Simulation summary

Within r²SCAN, orthorhombic RuSc2B6 in Pbam is found to have a real part of the dielectric function at 633 nm of 11 and an Im(ε) at 633 nm of 20.
Sr2Zn3Ga5 in Ibam was studied in r²SCAN, where its real part of the dielectric function at 633 nm equals -3.5 and its Im(ε) at 633 nm equals 21.
Within r²SCAN, rhombohedral Pd3Zr2Mg2 in R3m is found to have a real part of the dielectric function at 633 nm of 0.00 and an Im(ε) at 633 nm of 16.
tetragonal Bi4Au3MgBa2 in P-4m2 was studied in r2SCAN+rVV10, where its real part of the dielectric function at 633 nm equals 4.7 and its Im(ε) at 633 nm equals 19.
Within r²SCAN, tetragonal NbZrC2 in P4/mmm is found to have a real part of the dielectric function at 633 nm of 5.3 and an Im(ε) at 633 nm of 7.5.
tetragonal AlIr5Y2B2 in P4/mbm was studied in r²SCAN, where its real part of the dielectric function at 633 nm equals 11 and its Im(ε) at 633 nm equals 21.
Within r2SCAN+rVV10, CaFeB in P4/nmm is found to have a real part of the dielectric function at 633 nm of 1.0 and an Im(ε) at 633 nm of 7.8.
Within r²SCAN, monoclinic Pd3CaSb2 in C2/m is found to have a real part of the dielectric function at 633 nm of -3.9 and an Im(ε) at 633 nm of 11.
tetragonal NiSiAsO in P4/nmm was studied in r²SCAN, where its real part of the dielectric function at 633 nm equals 4.4 and its Im(ε) at 633 nm equals 16.
Within r²SCAN, orthorhombic Pd4YAs2 in Cmmm is found to have a real part of the dielectric function at 633 nm of -1.4 and an Im(ε) at 633 nm of 17.
Within r²SCAN, orthorhombic Ag2Mg in Cmcm is found to have a real part of the dielectric function at 633 nm of -20 and an Im(ε) at 633 nm of 5.0.
Within r²SCAN, tetragonal Ga4CuPd in I4/mcm is found to have a real part of the dielectric function at 633 nm of -16 and an Im(ε) at 633 nm of 18.
SrCa3Pd2 in C2/m was studied in r2SCAN+rVV10, where its real part of the dielectric function at 633 nm equals -7.3 and its Im(ε) at 633 nm equals 7.8.
tetragonal AlV2Sb3 in P-4m2 was studied in r²SCAN, where its real part of the dielectric function at 633 nm equals 16 and its Im(ε) at 633 nm equals 24.
cubic ThAs (thorium monoarsenide) in Pm-3m was studied in r²SCAN, where its real part of the dielectric function at 633 nm equals 11 and its Im(ε) at 633 nm equals 8.0.
Within r²SCAN, tetragonal AgRhYCa in P4mm is found to have a real part of the dielectric function at 633 nm of -7.4 and an Im(ε) at 633 nm of 11.
anticotunnite dimagnesium germanide was studied in r²SCAN, where its real part of the dielectric function at 633 nm equals 23 and its Im(ε) at 633 nm equals 30.
trigonal Pd3MgY2 in P-3m1 was studied in r²SCAN, where its real part of the dielectric function at 633 nm equals -8.4 and its Im(ε) at 633 nm equals 4.8.
Within r²SCAN, tetragonal Zn2YGe in P4/mmm is found to have a real part of the dielectric function at 633 nm of -14 and an Im(ε) at 633 nm of 31.
ScZrPt2Sn2 in R3m was studied in r²SCAN, where its real part of the dielectric function at 633 nm equals 18 and its Im(ε) at 633 nm equals 1.9.
Within r²SCAN, tetragonal Rh4CaSi2 in P42/mnm is found to have a real part of the dielectric function at 633 nm of 2.2 and an Im(ε) at 633 nm of 24.
hexagonal Pd3Zr in P63/mmc was studied in r²SCAN, where its real part of the dielectric function at 633 nm equals 24 and its Im(ε) at 633 nm equals 21.
Within r²SCAN, IrAlSi in Amm2 is found to have a real part of the dielectric function at 633 nm of 6.4 and an Im(ε) at 633 nm of 16.
Within r²SCAN, tetragonal IrNiBaP2 in I-4m2 is found to have a real part of the dielectric function at 633 nm of -0.96 and an Im(ε) at 633 nm of 6.4.
Within r²SCAN, monoclinic Al7Pd4Sr3 in C2/m is found to have a real part of the dielectric function at 633 nm of -5.5 and an Im(ε) at 633 nm of 11.
tetragonal ZnTi4Hf in P4/mmm was studied in r²SCAN, where its real part of the dielectric function at 633 nm equals -4.9 and its Im(ε) at 633 nm equals 20.
tetragonal ThLa2 in I4/mmm was studied in r²SCAN, where its real part of the dielectric function at 633 nm equals -20 and its Im(ε) at 633 nm equals 27.
WRu3Ga2 in P4/mmm was studied in r²SCAN, where its real part of the dielectric function at 633 nm equals 11 and its Im(ε) at 633 nm equals 25.
Within r²SCAN, trigonal Sn7CuZr10 in P-31m is found to have a real part of the dielectric function at 633 nm of 5.8 and an Im(ε) at 633 nm of 18.
orthorhombic Ga3Rh2Ba in Cmcm was studied in r²SCAN, where its real part of the dielectric function at 633 nm equals -5.5 and its Im(ε) at 633 nm equals 15.
AgIn4Ga in I4/mcm was studied in r²SCAN, where its real part of the dielectric function at 633 nm equals -37 and its Im(ε) at 633 nm equals 24.
Within r²SCAN, tetragonal Au12Pd3Mg in P4/mmm is found to have a real part of the dielectric function at 633 nm of -8.0 and an Im(ε) at 633 nm of 11.